Simulation summary

compound & case & theory & remark & result \\
\hline
polar o-ZrO$_2$ with 6.25% of the cations replaced by Al and 1.56% of the O sites left vacant as compensation & Zr$_{30}$Al$_2$O$_{63}$ SQS supercell, one configuration, matched to the polar phase's (001) plane at +3% biaxial strain, own lowest-energy orientation & HSE06 on r2SCAN+rVV10 geometries & not checked against measurements & theoretical bandgap energy (counting any defect levels) 5.07 eV \\
hexagonal AlN (layered, sheets fixed flat) with an average La cation-site occupancy of 8.33% and the dopants in successively filled adjacent layers perpendicular to c & Al$_{44}$La$_4$N$_{48}$ periodic cell, no epitaxial constraint, relaxed lattice & PBEsol & the same calculation in HSE06 missed its lab check & theoretical bandgap energy (counting any defect levels) 1.90 eV \\
monoclinic (P21/c) ZrO2 with La on 6.25% of the cation sites and compensating vacancies on 1.56% of the O sites, with the dopants filling adjacent cation planes in turn, normal to the polar phase's c axis & stress-free, Zr30La2O63 cell & HSE06 on r2SCAN+rVV10 geometries & not checked against measurements & theoretical bandgap energy (counting any defect levels) 4.96 eV \\
wz-AlN with a cation-site In concentration of 16.7% & cell relaxed to zero stress, single Al$_{40}$In$_8$N$_{48}$ SQS, lowest-energy polarization inversion path found with no imposed uniformity, 48 f.u. & HSE06 on r2SCAN+rVV10 geometries & - & theoretical bandgap energy (at the transition state) 3.91 eV \\